Computed values

Q: What does transition-state theory on r²SCAN+rVV10 give for the reaction O-[C4H12NSi]* + MoO2Br2 → O-MoOBr2(O[C4H12NSi])* at a full inhibitor layer of bis(dimethylamino)dimethylsilane (bound by SiMe2(NMe2)2 + H* → SiC4H12N* + C2H7N; 2.1 per nm²) on non-crystalline SiO2 with 4.1 surface OH groups per square nanometer (10 Pa gas pressure, 1.45 nm² cell) (remark: not checked against measurements; one patch of a glass that a learned potential made; the slab has a lower form; with estimated vibrations)?
A: The log10 of the prefactor of the reaction from the adsorbed state in s⁻¹ (400 °C) is 13.2 and the log10 of the rate constant of the reaction from the adsorbed state in s⁻¹ (400 °C) is 0.6.

Task: estimate the transition-state theory on r²SCAN+rVV10 result for the reaction [CH3O3S]* + HfCp(NMe2)3 → NMe2* + [CH3O3S]Hf(C5H5)(NMe2)2* (HfCp(NMe2)3 = (cyclopentadienyl)tris(dimethylamido)hafnium) at a full inhibitor layer of methanesulfonic acid (bound by MeSO3H → CH3SO3* + ½ H2; 5.7 per nm²), less one molecule per cell, on clean Ru(0001) surface (10 Pa gas pressure, 1.57 nm² cell) (remark: not checked against measurements; from a constrained structure, not a true saddle; with estimated vibrations).
Answer: log10 of the prefactor of the reaction from the adsorbed state in s⁻¹ (250 °C) 8.4 and log10 of the rate constant of the reaction from the adsorbed state in s⁻¹ (250 °C) -19.5